DFT results

At the GAM level, a neutral zinc-on-yttrium antisite defect (next to 2 Se, 3 Te and 1 Zn) in rhombohedral ZnY8Te4Se3 in R-3m (vs. pure elements, 32 atoms/cell) (remark: doubtful: it includes the strain energy of another functional's geometry) shows a defect formation energy of 1.73 eV.
At the r2SCAN level, a neutral vacant platinum site (next to 1 Pt and 7 Sn) in rhombohedral Sn4Pt3 in R-3m (supercell of 28 atoms, under tin-rich conditions) shows a defect formation energy of 0.69 eV.
According to HSE06, a neutral Sb vacancy (next to 1 Se and 5 Te) in a sheet of Sb6SeTe8 (30-atom cell, from the pure elements) (remark: doubtful: it includes the strain energy of another functional's geometry) has a defect formation energy of 1.58 eV.
At the r²SCAN+D3(BJ) level, a neutral Cu interstitial in BiIn2SbTe6 in Cm (30-atom cell, from the pure elements) shows a defect formation energy of 0.61 eV.
According to r²SCAN+SOC, a neutral vacant lanthanum site (site 2 of 2) in monoclinic CuLa6Se5 in C2/m (vs. pure elements, 36 atoms/cell) (remark: doubtful: it includes the strain energy of another functional's geometry) has a defect formation energy of 2.72 eV.
According to MACE-MPA-0 (machine-learned potential), a neutral vacant cesium site (7-fold site) in orthorhombic AgCs2Cl in Cmcm (vs. pure elements, 40 atoms/cell) has a defect formation energy of 0.86 eV.
At the mBEEF level, a neutral vacant boron site in hP16-tungsten triboride (supercell of 48 atoms, under boron-rich conditions) (remark: doubtful: it includes the strain energy of another functional's geometry) shows a defect formation energy of 2.47 eV.
According to HSE06, a neutral vacant barium site (4-fold site) in orthorhombic Pt5Ba8 in Amm2 (supercell of 26 atoms, under platinum-rich conditions) (remark: doubtful: it includes the strain energy of another functional's geometry) has a defect formation energy of 0.18 eV.
At the PBEsol level, a neutral mercury interstitial in monoclinic HgAg2Se2 in C2/m (vs. pure elements, 35 atoms/cell) shows a defect formation energy of 0.72 eV.
At the r2SCAN level, a neutral vacant oxygen site in tetragonal lanthanum copper oxytelluride in P4/nmm (vs. pure elements, 32 atoms/cell) shows a defect formation energy of 6.64 eV.
According to r2SCAN, the neutral oxygen interstitial in cubic Cr3W in Fm-3m (supercell of 32 atoms, under tungsten-rich conditions) (remark: doubtful: a missing or small moment may come from starting with too little spin, or none) has a defect formation energy of -0.72 eV.
According to PBEsol, a neutral vacant oxygen site (4-fold site) in rhombohedral HfLi2TeO6 in R3 (vs. pure elements, 70 atoms/cell) has a defect formation energy of 2.86 eV.